DFT results

r²SCAN with HSE06 band edges gives a molybdenum phosphide/β-Ga<sub>2</sub>O<sub>3</sub>(010) Schottky contact (remark: this method failed its lab check) a φ<sub>Bn</sub> of 0.07 eV and a φ<sub>Bp</sub> of 4.12 eV.
r²SCAN+rVV10 with HSE06 band edges predicts that a film of orthorhombic TiSi(110) on orthorhombic Ag2BaSnSe4(001) (remark: this method failed a lab check: a barrier's change between two metals on one substrate) has a φ<sub>Bn</sub> of 0.87 eV and a φ<sub>Bp</sub> of 0.00 eV.
r²SCAN with hybrid band edges gives amorphous Al<sub>0.8</sub>Hf<sub>0.2</sub>O<sub>1.6</sub> in contact with 4H-SiC (remark: a learned potential made the glass; this method failed a lab check: barrier for electrons) an electron barrier height of 1.222 eV.
r²SCAN with hybrid band edges predicts that amorphous Zr<sub>x</sub>Hf<sub>1−x</sub>O<sub>2</sub> (x = 0.8) in contact with Ga<sub>2</sub>AsSb (remark: a learned potential made the glass; this method failed its lab check) has an electron barrier height of 1.904 eV and a hole barrier height of 3.216 eV.
r²SCAN+rVV10 with HSE06 band edges predicts that the tetragonal tungsten disilicide (001)/cubic sodium bromide (100) interface (remark: this method failed a lab check: a barrier's change between two metals on one substrate) has a φ<sub>Bn</sub> of 2.34 eV and a φ<sub>Bp</sub> of 3.00 eV.
r²SCAN with HSE06 band edges gives Ta3B4 on Ga2AsP(001) (remark: this method failed its lab check) a φ<sub>Bn</sub> of 1.21 eV and a φ<sub>Bp</sub> of 0.60 eV.
r²SCAN with HSE06 band edges predicts that an YPt<sub>2</sub>/zinc telluride (110) Schottky contact (remark: this method failed its lab check) has a φ<sub>Bn</sub> of 1.09 eV and a φ<sub>Bp</sub> of 0.87 eV.
r²SCAN with HSE06 band edges gives PtSi on 6H-SiC(000-1) (remark: this method failed its lab check) a φ<sub>Bn</sub> of 1.38 eV and a φ<sub>Bp</sub> of 1.53 eV.